compound; symmetry; case; functional; result
MgLaNi2Ge2; P-3m1, no. 164; keeping the MgLaNi2Si2 lattice; GGA-PBEsol; "ρ_ab (phonon-limited, 300 K) 43.63 μΩ-cm; c-axis resistivity due to electron-phonon scattering at room temperature 87.84 μΩ-cm; λ_e-ph 1.365; electronic mean free path at room temperature 2.982 nm"
SrGaAlS4; P4/nbm, no. 125; -; r²SCAN; total (electronic + ionic) dielectric constant 8